Computed values

compound  system  theory  remark  C-C distance in the transition state (breaking bond) [Å]  magnitude of the transition state's imaginary frequency (rigid slab) [cm-1]  net Bader charge on the adsorbate in the transition state [e]  zero-point correction to the forward barrier [eV]
CHCC* fragmentation step giving CH* + C2* on an Co(0001) slab  -  rev-vdW-DF2  -  2.19  221  -1.35  -0.03
cyclo[CCHCHCHCH]* → CHCHCHCCH* on the Si-terminated (111) slab of NiSi2  -  rev-vdW-DF2  -  2.33  438  -1.86  -0.09
splitting of surface-bound C2H2 into 2 surface-bound CH fragments on iridium(111) with a pre-existing silicon coverage of 16.5 atoms per nm²  slab area 1.03 × 10⁻¹⁴ cm² per cell  rev-vdW-DF2  the layer has a lower arrangement that the search missed; the surface itself rearranges; the layer is metastable  2.49  422  -2.87  -0.09
the reaction CCHCHCHC* → CHCHCHC* + C* on Rh(111)  -  rev-vdW-DF2  -  2.31  150  -0.70  -0.07
CH3CH* fragmentation step giving CH3* + CH* on an Ru(10-11) slab  -  rev-vdW-DF2  -  2.00  462  -0.45  -0.04
reaction cyclo[CCCHCHCH]* → CCHCHCHC* on Si-terminated C49-TiSi2(021) (axes a < c < b)  -  rev-vdW-DF2  a much lower path may exist  1.97  367  -1.85  -0.05
CHCCCHO* fragmentation step giving CCCHO* + CH* on an Mo(110) slab  -  rev-vdW-DF2  -  1.97  367  -2.40  -0.05
dissociation step *CCHCHCC → *CHCHC + *C2 on the (111) facet of Al3Sc terminated by both Al and Sc  -  rev-vdW-DF2  the surface itself rearranges  1.93  246  -4.91  -0.07
dissociation step *CH3CH → *CH3 + *CH on the (111) facet of NiSi terminated by both Ni and Si  -  rev-vdW-DF2  -  2.08  434  -1.31  -0.08
the reaction C2H4* → 2 CH2* on Ni-terminated δ-Ni2Si(100) (axes b < a < c)  -  rev-vdW-DF2  -  2.07  442  -1.01  -0.13
the reaction CCCC* → 2 C2* on Al/Ni-terminated NiAl(110)  -  rev-vdW-DF2  -  1.95  441  -3.14  -0.03
C2H2(ads) → 2 CH(ads) on TiN(100) with N/Ti termination  -  rev-vdW-DF2  -  2.31  313  -0.11  -0.06